{"formula": "SiO2(101) (α-cristobalite, 4.9 single silanols/nm²)", "case": "band of the antisymmetric Ir-C stretch of CH bonded to two C and Ir (mixed with the rock of CH2 bonded to two C; the lower in wavenumber of 2 such; one mode per cell) at the reacting site after the step O-H* + Ir(EtCp)(cod) → O-Ir(cod)* + EtCpH (cod = 1,5-cyclooctadiene), simulation cell of 1.6 nm²", "xc": "r2SCAN+rVV10", "remark": "the product may have lower forms", "average length of the stretching bonds [Å]": 2.075, "longitudinal interatomic force constant (Cartesian IFC) of the bond [eV/Å²]": 9.5, "share of the assigned vibration in the band [%]": 44}